Calculated properties

r2SCAN gives the 57Fe Mössbauer parameters of NaLi3FeH6 [R-3m, No. 166] an isomer shift against α-iron (Fe) of 0.09 mm/s, a quadrupole splitting (Fe) of -0.06 mm/s, a field gradient Vzz (Fe) of -0.36 ×10²¹ V/m² and a field gradient's asymmetry (Fe) of 0.00.
r2SCAN predicts that the 57Fe Mössbauer spectrum of Zr2FeNiSb2 [I-42d] has an isomer shift against α-iron (Fe) of 0.16 mm/s, a quadrupole splitting (Fe) of 0.06 mm/s, a field gradient Vzz (Fe) of 0.39 ×10²¹ V/m² and a field gradient's asymmetry (Fe) of 0.00.
r2SCAN gives the 57Fe Mössbauer spectrum of NbFeAs [F-43m] an isomer shift against α-iron (Fe) of 0.02 mm/s and a quadrupole splitting (Fe) of 0.00 mm/s.
r2SCAN predicts that the 57Fe Mössbauer parameters of TiTaMnFe [F-43m, No. 216] has an isomer shift against α-iron (Fe) of -0.26 mm/s and a quadrupole splitting (Fe) of 0.00 mm/s.
r2SCAN gives the 57Fe Mössbauer parameters of LaFeCoB2 [I-4m2, No. 119] an isomer shift against α-iron (Fe) of -0.18 mm/s, a quadrupole splitting (Fe) of 0.94 mm/s, a field gradient Vzz (Fe) of 5.63 ×10²¹ V/m² and a field gradient's asymmetry (Fe) of 0.00.
r²SCAN+rVV10 gives the 57Fe Mössbauer parameters of KFe2PdI8 [P-1, No. 2] an isomer shift against α-iron (Fe) of 0.59 mm/s, a quadrupole splitting (Fe) of 1.66 mm/s, a field gradient Vzz (Fe) of 9.82 ×10²¹ V/m², a field gradient's asymmetry (Fe) of 0.29 and a spin moment in atomic sphere (Fe) of 3.55 μB.
r2SCAN gives the 57Fe Mössbauer parameters of Ta2FeNi [Amm2, No. 38] an isomer shift against α-iron (Fe) of -0.39 mm/s, a quadrupole splitting (Fe) of 0.85 mm/s, a field gradient Vzz (Fe) of 4.93 ×10²¹ V/m² and a field gradient's asymmetry (Fe) of 0.49.
r2SCAN gives the 57Fe Mössbauer parameters of ScFeCoP2 [I-4m2, No. 119] an isomer shift against α-iron (Fe) of 0.21 mm/s, a quadrupole splitting (Fe) of -0.26 mm/s, a field gradient Vzz (Fe) of -1.55 ×10²¹ V/m² and a field gradient's asymmetry (Fe) of 0.00.
r2SCAN predicts that the 57Fe Mössbauer parameters of LiTb2FeO6 [R-3, No. 148] (remark: 4f moments left out) has an isomer shift against α-iron (Fe) of -0.37 mm/s, a quadrupole splitting (Fe) of 0.08 mm/s, a field gradient Vzz (Fe) of 0.50 ×10²¹ V/m², a field gradient's asymmetry (Fe) of 0.15 and a spin moment in atomic sphere (Fe) of 2.39 μB.
r²SCAN+rVV10 predicts that the 57Fe Mössbauer parameters of Fe2HBr8 [C2/m, No. 12] has an isomer shift against α-iron (Fe) of 0.26 mm/s, a quadrupole splitting (Fe) of 0.49 mm/s, a field gradient Vzz (Fe) of 2.97 ×10²¹ V/m², a field gradient's asymmetry (Fe) of 0.11 and a spin moment in atomic sphere (Fe) of 3.61 μB.
r2SCAN gives the 57Fe Mössbauer parameters of ordered Hf0.25Ti0.75Fe [P4/mmm, No. 123] an isomer shift against α-iron (Fe) of -0.24 mm/s, a quadrupole splitting (Fe) of -0.01 mm/s, a field gradient Vzz (Fe) of -0.044 ×10²¹ V/m² and a field gradient's asymmetry (Fe) of 0.62.
r2SCAN predicts that the 57Fe Mössbauer parameters of VMnFeSi [F-43m, No. 216] has an isomer shift against α-iron (Fe) of 0.05 mm/s and a quadrupole splitting (Fe) of 0.00 mm/s.
r²SCAN+rVV10 predicts that the 57Fe Mössbauer parameters of C20H16Br2Fe2 [P21/c, No. 14] has an isomer shift against α-iron (Fe) of 0.40 mm/s, a quadrupole splitting (Fe) of 1.96 mm/s, a field gradient Vzz (Fe) of 11.8 ×10²¹ V/m² and a field gradient's asymmetry (Fe) of 0.02.
r²SCAN+rVV10 predicts that the 57Fe Mössbauer parameters of C10H10FeN12O2 [P21/c, No. 14] has an isomer shift against α-iron (Fe) of 0.47 mm/s, a quadrupole splitting (Fe) of 1.21 mm/s, a field gradient Vzz (Fe) of 6.90 ×10²¹ V/m² and a field gradient's asymmetry (Fe) of 0.56.
r2SCAN gives the 57Fe Mössbauer parameters of TaMnFeSi [F-43m, No. 216] an isomer shift against α-iron (Fe) of 0.13 mm/s and a quadrupole splitting (Fe) of 0.00 mm/s.
r2SCAN predicts that the 57Fe Mössbauer spectrum of Fe2Pt5Ge [Pbam] has an isomer shift against α-iron (Fe) of 0.44 mm/s and a spin moment in atomic sphere (Fe) of 3.40 μB.